Formula & Space group & System & Theory & Remark & Result \\
\hline
HfPdAgCd & F$\bar{4}$3m & - & DFT-r2SCAN & - & DOS within ~0.2 eV of E$_F$ 0.614 states/eV per atom; avg. Fermi velocity v$_F$ 4.903 10⁵ m/s; ħω_p (directional average) 4.781 eV; ρ × λ (directional average) 11.88 10⁻¹⁶ Ω m² \\
K$_3$BiSe$_4$ & C2/m & keeping the Ag$_3$BiSe$_4$ lattice & DFT-r2SCAN & - & DOS within ~0.2 eV of E$_F$ 0.533 states/eV per atom \\
In$_2$SnSi$_3$O$_{11}$ & P1 & - & rVV10 & - & lowest zone-centre optic mode frequency (negative when imaginary) 76.17 cm⁻¹ \\
MgY2Cu & P4mm & on the lattice of MgY2Ag & DFT-HSE06 & - & magnetic moment 0.3 μB/atom \\
PbCdSn$_2$Se$_4$ & Pmmm & +3.38% shear, axes [100] and [010] & SevenNet-0 (machine-learned potential) & without LO-TO splitting & ω$_{max}$(Γ) 141 cm⁻¹ \\
BaCaAu4Si4 & Cmmm & - & SevenNet-0 (machine-learned potential) & - & ΔH$_f$ -0.5 eV atom⁻¹ \\
Cu$_3$AsTe$_2$Se$_2$ & C2 & +2% [001] uniaxial strain & HSEsol+SOC & - & DOS within ~0.2 eV of E$_F$ 0.029 states/eV per atom; E$_{strain}$ 1.376 meV atom⁻¹; applied uniaxial stress (σ > 0 for tension) 0.954 GPa \\
Ti$_2$CN$_4$ & P$\bar{3}$m1 & - & r2SCAN+SOC & - & atomic volume 10 Å³ per atom \\
Cd2Zn2S3Te & R3m & - & PET-OMAD-S+D3(BJ) (machine-learned potential) & - & bulk modulus 63 GPa \\
LaLiZn$_2$Al & Imm2 & - & r2SCAN+D3(BJ) & - & ΔH$_f$ -0.2 eV atom⁻¹ \\
HfNbCSb & P6$_3$mc & - & DFT (LDA) & - & ΔH$_f$ -0.7 eV atom⁻¹ \\
CaRh$_2$O$_6$ & P$\bar{3}$1m & - & DFT-HSE06 & doubtful: the result may have an error that comes from the set-up or the analysis; without LO-TO splitting & ω$_{max}$(Γ) 894 cm⁻¹ \\
α-tantalum hemicarbide & P$\bar{3}$m1 & - & DFT-r2SCAN & doubtful & avg. Fermi velocity v$_F$ 4.579 10⁵ m/s \\
NaAg$_4$Cl$_5$ & I4/mmm & - & DFT-r2SCAN & - & lowest zone-centre optic mode frequency (negative when imaginary) 23.47 cm⁻¹ \\
ordered Ge$_{0.5}$Si$_{0.5}$O$_2$ & Cmmm & - & DFT-r2SCAN & - & a-axis lattice constant 6.047 Å; b lattice parameter 6.112 Å; cell parameter along the c axis 2.776 Å; mass density 5.332 g/cm3; average nearest-neighbor distance 1.804 Å; shortest Ge nearest-neighbour distance 1.854 Å \\
PbSTe & P6$_3$mc & keeping the SnSTe lattice & HSEsol & - & calculated band gap 0.0 eV \\